Computed values

Task: estimate the DFT-PBEsol result for rhombohedral Sr$_{3}$CuAg$_{2}$As$_{3}$ (strontium copper silver arsenide) (space group R32).
Answer: electronic density of states near the Fermi level (within about 0.2 eV) 0.202 states/eV per atom

Task: estimate the DFT (r2SCAN) result for TaZrVN3 (space group P-6).
Answer: electronic density of states near the Fermi level (within about 0.2 eV) 0.355 states/eV per atom, direction-averaged Drude plasma frequency 3.194 eV, basal-plane Drude plasma energy ħω_p 2.922 eV, c-axis Drude plasma frequency 3.678 eV, ⟨ρλ⟩ (orientational average) 19.56 10⁻¹⁶ Ω m² and ρ$_{0λ}$ within the basal plane 25.17 10⁻¹⁶ Ω m²

Q: What does DFT-PBEsol give for tetragonal Mo-Ag-Ni compound MoAgNi$_{2}$ (space group I4/mmm)?
A: The electronic density of states near the Fermi level (within about 0.2 eV) is 1.077 states/eV per atom, the mean Fermi velocity ⟨v$_{F}$⟩ is 1.994 10⁵ m/s, the arithmetic mean of the Voigt and Reuss shear moduli is 51.67 GPa, the Young's modulus (Voigt–Reuss–Hill average) is 143.8 GPa, the direction-averaged Drude plasma frequency is 3.222 eV and the ⟨ρλ⟩ (orientational average) is 11.79 10⁻¹⁶ Ω m².

Task: estimate the rMS-RPBEl result for cubic Ti-Ag-In compound TiAg$_{2}$In (space group F-43m).
Answer: electronic density of states near the Fermi level (within about 0.2 eV) 0.612 states/eV per atom and mean Fermi velocity ⟨v$_{F}$⟩ 3.218 10⁵ m/s

Task: estimate the DFT (LDA) result for cubic Hf-Mo-Ag compound Hf$_{2}$MoAg (space group Fm-3m).
Answer: electronic density of states near the Fermi level (within about 0.2 eV) 0.688 states/eV per atom, mean Fermi velocity ⟨v$_{F}$⟩ 4.401 10⁵ m/s, arithmetic mean of the Voigt and Reuss shear moduli 59.33 GPa, Young's modulus (Voigt–Reuss–Hill average) 159.4 GPa, elastic stiffness c11 227.6 GPa and elastic stiffness c12 141.3 GPa

Q: What does optB88-vdW give for tetragonal Hf-Pt-Pd-Cu compound HfPtPdCu (space group I-4m2) (+2.4% (001) biaxial strain)?
A: The electronic density of states near the Fermi level (within about 0.2 eV) is 0.429 states/eV per atom, the mean Fermi velocity ⟨v$_{F}$⟩ is 4.981 10⁵ m/s and the ⟨σ$_{∥}$⟩ (tension positive) is 3.729 GPa.

Task: estimate the SCAN+rVV10 result for trigonal MoS$_{3}$TeTi (space group P3m1) (pressure: 4 GPa).
Answer: electronic density of states near the Fermi level (within about 0.2 eV) 0.359 states/eV per atom, spin polarization ratio near the Fermi energy 53.75 % and largest on-site spin moment 0.544 Bohr magnetons

Task: estimate the DFT (LDA) result for trigonal Ba-Sr-Cd compound Ba$_{2}$SrCd$_{2}$ (space group P-3m1) (using the Ba$_{2}$SrIn$_{2}$ cell parameters).
Answer: electronic density of states near the Fermi level (within about 0.2 eV) 0.947 states/eV per atom

Q: What does DFT (r2SCAN) give for cubic W-Co compound W$_{3}$Co (space group Pm-3n) (using the V$_{3}$Co cell parameters)?
A: The electronic density of states near the Fermi level (within about 0.2 eV) is 0.818 states/eV per atom and the spin polarization ratio near the Fermi energy is -24.38 %.

Q: What does DFT (r2SCAN) give for tetragonal Hf-Ti-Zn-Ga compound HfTiZnGa (space group I-4m2)?
A: The electronic density of states near the Fermi level (within about 0.2 eV) is 0.734 states/eV per atom and the mean Fermi velocity ⟨v$_{F}$⟩ is 3.486 10⁵ m/s.

Task: estimate the DFT (LDA) result for trigonal Sc$_{2}$S (scandium sulfide) (space group P-3m1).
Answer: electronic density of states near the Fermi level (within about 0.2 eV) 1.046 states/eV per atom and mean Fermi velocity ⟨v$_{F}$⟩ 2.075 10⁵ m/s

Q: What does mBEEF give for tetragonal Hf-Ag compound HfAg$_{5}$ (space group P4/mmm)?
A: The electronic density of states near the Fermi level (within about 0.2 eV) is 0.516 states/eV per atom.

Q: What does hybrid DFT (HSE06) give for orthorhombic Mg-La compound MgLa$_{2}$ (space group Cmcm) (-1% (001) biaxial strain)?
A: The electronic density of states near the Fermi level (within about 0.2 eV) is 0.996 states/eV per atom, the ΔE vs. the undeformed cell is 1.288 meV atom⁻¹ and the ⟨σ$_{∥}$⟩ (tension positive) is -0.688 GPa.

Q: What does optB88-vdW give for Au2ZnSnTe4 (space group I-42m)?
A: The electronic density of states near the Fermi level (within about 0.2 eV) is 0.194 states/eV per atom.

Q: What does hybrid DFT (HSE06) give for orthorhombic NbTa$_{2}$MoB$_{4}$ (niobium tantalum molybdenum boride) (space group Amm2)?
A: The electronic density of states near the Fermi level (within about 0.2 eV) is 0.250 states/eV per atom.

Q: What does mBEEF give for orthorhombic Sc$_{2}$SnP (scandium tin phosphide) (space group Cmcm)?
A: The electronic density of states near the Fermi level (within about 0.2 eV) is 0.382 states/eV per atom.

Task: estimate the rVV10 result for tetragonal Ti-Cu-Al compound TiCu$_{4}$Al$_{3}$ (space group I4/mmm).
Answer: electronic density of states near the Fermi level (within about 0.2 eV) 0.625 states/eV per atom

Task: estimate the hybrid DFT (HSE06) result for Nb2WB6 (space group R-3m) (on the lattice of Mo2WB6).
Answer: electronic density of states near the Fermi level (within about 0.2 eV) 0.335 states/eV per atom

Task: estimate the vdW-DF result for trigonal LiSi (lithium silicide) (space group P3m1).
Answer: electronic density of states near the Fermi level (within about 0.2 eV) 0.079 states/eV per atom

Task: estimate the OFR2 result for tetragonal Hf$_{2}$Ge (hafnium germanide) (space group I4/mcm) (ε_[110] = +0.5%, uniaxial).
Answer: electronic density of states near the Fermi level (within about 0.2 eV) 0.358 states/eV per atom, ΔE vs. the undeformed cell 0.330 meV atom⁻¹ and tension-positive uniaxial stress 1.091 GPa

Q: What does r2SCAN+SOC give for hexagonal Y-Pd-Al compound YPd$_{2}$Al$_{3}$ (space group P6/mmm)?
A: The electronic density of states near the Fermi level (within about 0.2 eV) is 0.397 states/eV per atom.

Q: What does DFT-PBEsol give for Sc3HgGa2 (space group P4/mmm)?
A: The electronic density of states near the Fermi level (within about 0.2 eV) is 0.633 states/eV per atom, the arithmetic mean of the Voigt and Reuss shear moduli is 36.76 GPa, the Young's modulus (Voigt–Reuss–Hill average) is 96.59 GPa, the elastic stiffness c11 is 111.8 GPa, the elastic stiffness c12 is 66.54 GPa and the elastic stiffness c13 is 80.18 GPa.

Q: What does DFT (LDA) give for tetragonal Ta-Ru-Cu compound TaRu$_{2}$Cu (space group I-4m2) (using the TaRu$_{2}$Pt cell parameters)?
A: The electronic density of states near the Fermi level (within about 0.2 eV) is 1.436 states/eV per atom, the mean Fermi velocity ⟨v$_{F}$⟩ is 2.007 10⁵ m/s and the largest on-site spin moment is 0.000 Bohr magnetons.

Q: What does DFT (LDA) give for rhombohedral B$_{5}$NP$_{3}$Sb (space group R3m)?
A: The electronic density of states near the Fermi level (within about 0.2 eV) is 0.075 states/eV per atom.